Relaxed structures from a DFT study of the aqueous equilibrium [Zn(NH2OH)2(H2O)4]²⁺ + NH2OH ⇌ [Zn(NH2OH)3(H2O)3]²⁺ + H2O; ligand, in any protonation state: hydroxylamine

They can include metastable forms and fragments. Learned potentials proposed many of the starting structures.

A dissolved species (15 H, 3 N, 6 O and 1 Zn atoms, charge +2, singlet), relaxed in B3LYP-D4 in a continuum of water:
25
pbc="F F F"
Zn -0.147 0.312 -0.441
N 1.827 -0.559 -0.482
O 1.862 -1.674 0.398
H 2.533 0.117 -0.169
H 2.102 -0.882 -1.417
N 0.123 -0.584 2.426
O -0.093 0.552 1.656
H 0.409 -0.322 3.381
H -0.729 -1.163 2.503
N -2.152 1.047 -0.312
O -2.546 1.25 1.039
H -2.264 1.945 -0.793
H -2.836 0.406 -0.727
O -0.321 0.285 -2.607
O 0.64 2.324 -0.662
O -0.872 -1.765 -0.43
H 2.766 -2.036 0.403
H 0.87 -1.173 2.007
H -1.717 1.013 1.538
H -0.351 -0.609 -2.985
H 0.39 0.741 -3.086
H 1.1 2.643 0.131
H 1.274 2.443 -1.388
H -0.194 -2.365 -0.074
H -1.673 -1.943 0.09

A dissolved species (13 H, 3 N, 5 O and 1 Zn atoms, charge +2, singlet), relaxed in B3LYP-D4 in a continuum of water:
22
pbc="F F F"
Zn -0.013 0.203 0.041
N 0.911 1.814 -0.889
O 2.023 1.511 -1.715
H 1.238 2.488 -0.187
H 0.236 2.316 -1.477
N -1.444 -0.88 -1.006
O -0.865 -1.649 -2.043
H -1.946 -1.511 -0.369
H -2.143 -0.251 -1.42
N 0.55 -0.431 1.934
O -0.508 -0.248 2.856
H 1.371 0.091 2.266
H 0.807 -1.426 1.924
O -1.465 1.541 0.913
O 1.569 -1.045 -0.912
H 2.187 -1.556 -0.364
H -2.317 1.642 0.459
H 2.124 0.538 -1.628
H -0.183 -0.513 3.736
H -1.571 -2.191 -2.44
H -1.676 1.24 1.815
H 1.115 -1.683 -1.495

A dissolved species (15 H, 3 N, 6 O and 1 Zn atoms, charge +2, singlet), relaxed in B3LYP-D4 in a continuum of water:
25
pbc="F F F"
Zn 0.239 0.095 0.001
N 0.366 2.115 0.644
O 0.186 3.003 -0.445
H 1.281 2.305 1.07
H -0.346 2.323 1.354
N -0.559 -2.717 0.306
O 0.149 -1.908 -0.57
H 0.043 -3.04 1.08
H -0.926 -3.549 -0.179
N -0.643 0.52 -1.918
O -1.031 -0.679 -2.576
H -1.484 1.102 -1.844
H -0.004 1.015 -2.548
O 2.3 0.122 -0.669
O 0.926 -0.574 1.971
O -1.774 -0.229 0.923
H 0.265 3.91 -0.1
H -1.354 -2.195 0.721
H -0.704 -1.379 -1.949
H 2.552 -0.682 -1.152
H 2.539 0.858 -1.257
H 0.51 -0.154 2.741
H 1.881 -0.465 2.104
H -2.535 0.142 0.447
H -1.878 0.06 1.844

A dissolved species (15 H, 3 N, 6 O and 1 Zn atoms, charge +2, singlet), relaxed in B3LYP-D4 in a continuum of water:
25
pbc="F F F"
Zn 0.004 -0.444 0.11
N -1.791 -0.99 1.134
O -1.935 -0.24 2.332
H -2.64 -0.835 0.581
H -1.792 -1.979 1.402
N 0.12 2.323 1.209
O 0.282 1.002 1.609
H -0.397 2.862 1.92
H 1.033 2.783 1.074
N 1.684 0.094 -1.117
O 1.269 0.175 -2.472
H 2.433 -0.605 -1.049
H 2.087 0.999 -0.848
O -1.063 1.126 -1.076
O 1.158 -1.822 1.309
O -0.359 -1.974 -1.402
H -1.152 0.373 2.294
H -0.405 2.373 0.314
H 2.047 0.407 -3.012
H -0.687 1.17 -1.972
H -2.021 1.023 -1.19
H 1.849 -1.398 1.845
H 1.613 -2.519 0.809
H -1.277 -2.258 -1.536
H -0.061 -1.644 -2.268

A dissolved species with 12 outer waters (39 H, 3 N, 18 O and 1 Zn atoms, charge +2, singlet), relaxed in B3LYP-D4 in a continuum of water:
61
pbc="F F F"
Zn 0.327 -0.96 -0.404
N 0.836 1.078 -0.054
O 0.793 1.855 -1.241
H 1.765 1.191 0.364
H 0.166 1.482 0.607
N -0.918 -3.555 0.277
O -0.26 -2.98 -0.8
H -0.253 -4.025 0.911
H -1.606 -4.255 -0.04
N -0.687 -0.526 -2.264
O -1.548 -1.599 -2.645
H -1.281 0.309 -2.162
H -0.059 -0.354 -3.054
O 2.254 -1.315 -1.359
O 1.166 -1.588 1.481
O -1.57 -0.89 0.717
H 0.782 2.808 -0.95
H -1.412 -2.812 0.813
H -1.249 -2.332 -2.043
H 2.286 -2.237 -1.719
H 2.382 -0.683 -2.113
H 0.944 -0.97 2.22
H 2.144 -1.521 1.413
H -2.387 -0.8 0.164
H -1.618 -0.18 1.403
O 0.531 4.216 -0.022
H 0.416 5.042 -0.516
H -0.364 3.971 0.33
O 2.981 3.7 1.198
H 2.105 3.897 0.795
H 3.613 3.778 0.467
O 2.362 0.682 -3.171
H 1.867 1.248 -2.534
H 3.227 1.106 -3.276
O 1.902 -3.926 -2.05
H 2.439 -4.534 -1.521
H 1.07 -3.781 -1.527
O 3.79 -0.913 0.853
H 3.422 -1.044 -0.054
H 4.605 -1.435 0.895
O 0.88 0.361 3.394
H 1.746 0.777 3.116
H 0.977 0.133 4.331
O 3.223 1.288 2.512
H 3.49 0.595 1.871
H 3.148 2.128 1.999
O -1.538 1.152 2.529
H -0.646 0.962 2.923
H -2.167 1.119 3.265
O -3.67 -0.725 -0.993
H -3.187 -1.183 -1.711
H -4.508 -1.223 -0.844
O -2.63 1.817 -1.574
H -2.379 2.279 -0.746
H -3.151 1.039 -1.29
O -1.858 3.22 0.781
H -1.755 2.529 1.484
H -2.537 3.829 1.109
O -6.046 -2.028 -0.5
H -6.378 -2.534 -1.259
H -5.975 -2.682 0.214
